{"compound": "VCoNiPt", "space_group": "No. 47", "method": "DFT (r2SCAN)", "reflectivity (450 nm) [%]": 68, "reflectivity (550 nm) [%]": 70, "reflectivity (633 nm) [%]": 70, "reflectivity (650 nm) [%]": 69}
{"compound": "lead(II) zirconate (PbZrO3)", "space_group": "No. 140", "method": "r2SCAN shifted to the HSE06 gap with spin–orbit coupling", "real part of the refractive index at 589 nm with the electric field perpendicular to c": 2.55, "index of refraction along c at a wavelength of 589 nm": 2.58, "lab value": "PbZrO3 (Pbam): refractive index 2.16 (at 589 nm, least principal value), refractive index 2.18 (at 589 nm, middle principal value)"}
{"compound": "Mg3In2Sn4", "space_group": "No. 12", "system": "119Sn Mössbauer spectrum", "method": "DFT (r2SCAN)", "mean IS (vs. CaSnO3 or SnO2) [mm/s]": 2.61}
{"compound": "GdTbO2Se", "space_group": "No. 156", "method": "hybrid DFT (HSE06)", "remark": "4f levels left out", "calculated minimum vertical gap between the valence and conduction bands [eV]": 3.37}